* LiNpSb2O8 in Cmmm: r2SCAN+U Sb NQCC (absolute value) 90.4 MHz, highest zero-field quadrupole resonance frequency of the Sb nuclei 25.8 MHz
* Fe$_{2}$Ge$_{2}$Mn$_{2}$TaV in #115: r2SCAN meta-GGA V NQCC (absolute value) 2.48 MHz, highest zero-field quadrupole resonance frequency of the V nuclei 0.532 MHz, principal component of the electric field gradient at the manganese site 1.57 ×10²¹ V/m², asymmetry parameter η of the Mn EFG tensor 0.51, Mn NQCC (absolute value) 12.5 MHz, highest zero-field quadrupole resonance frequency of the Mn nuclei 3.58 MHz
* AsSSc in #62: r2SCAN meta-GGA As NQCC (absolute value) 173 MHz, highest zero-field quadrupole resonance frequency of the As nuclei 87.5 MHz, principal component of the electric field gradient at the sulfur site -3.49 ×10²¹ V/m², asymmetry parameter η of the S EFG tensor 0.16, S NQCC (absolute value) 5.86 MHz, highest zero-field quadrupole resonance frequency of the S nuclei 2.94 MHz
* Pd$_{2}$Te$_{6}$Ti in #12: r2SCAN+rVV10 Ti NQCC (absolute value) 9.38 MHz, highest zero-field quadrupole resonance frequency of the Ti nuclei 1.94 MHz
* kanonaite (AlMnO$_{5}$Si): r2SCAN+U Al NQCC (absolute value) 0.972 MHz, highest zero-field quadrupole resonance frequency of the Al nuclei 0.258 MHz, principal component of the electric field gradient at the silicon site 2.47 ×10²¹ V/m², asymmetry parameter η of the Si EFG tensor 0.44
* Cr$_{2}$Ni$_{9}$Pd in #123: r2SCAN meta-GGA Pd NQCC (absolute value) 8.16 MHz, highest zero-field quadrupole resonance frequency of the Pd nuclei 2.45 MHz
* Al$_{2}$BFe$_{2}$Y in #123: r2SCAN meta-GGA Al NQCC (absolute value) 2.74 MHz, highest zero-field quadrupole resonance frequency of the Al nuclei 0.823 MHz, principal component of the electric field gradient at the boron site 1.30 ×10²¹ V/m², asymmetry parameter η of the B EFG tensor 0.04, B NQCC (absolute value) 1.27 MHz, highest zero-field quadrupole resonance frequency of the B nuclei 0.636 MHz
* Ni2PtZn in P4/mmm: r2SCAN meta-GGA Zn NQCC (absolute value) 7.38 MHz, highest zero-field quadrupole resonance frequency of the Zn nuclei 2.21 MHz